Computed values

Formula; Method; Remark; Hopping diffusion barrier E_hop along the lowest-barrier direction [eV]; E_d (hopping, second easiest direction) [eV]; E_a for exchange with a surface atom [eV]
Mo adatom on Cu(110); PBEsol; "the same calculation in r2SCAN+rVV10 missed its lab check on barriers; the adatom is metastable, as it's lower once it enters or rearranges the surface; functionals disagree on its spin"; 0.183; 1.656; 0.161